crystal, symmetry, system, functional, r2SCAN wavenumber of the lowest Γ-point optical phonon (negative when imaginary) [cm^-1], highest Γ-point phonon frequency without LO-TO splitting (r2SCAN) [cm^-1], "lowest cell-doubling phonon frequency (r2SCAN, negative if imaginary) [cm^-1]", most negative vibrational frequency with the r2SCAN meta-GGA (0 if all frequencies are real) [cm^-1], ω_max (r2SCAN) [cm^-1], average phonon frequency ⟨ω⟩ calculated with r2SCAN [cm^-1]
MgSnO2F2, Pmma, element: Sn, "r²SCAN, harmonic", 58, 784, 24, 0, 785, 349